| crystal | space group | functional | volume-normalized absorption cross section of a small nanosphere in water (400–700 nm) [μm²/μm³] | volume-normalized absorption cross section of a small nanosphere in water (700–1350 nm) [μm²/μm³] |
|---|---|---|---|---|
| AlAu4Cu2Sb | R-3m | r2SCAN meta-GGA | 17 | 2.9 |
| SnRh5Sc6 | Immm | r2SCAN meta-GGA | 21 | 6.7 |
| SnTl5Ca6 | Cmmm | r2SCAN meta-GGA | 32 | 3.6 |
| Bi6TaO12 | R-3 | r2SCAN meta-GGA | 1.6 | 4.1 |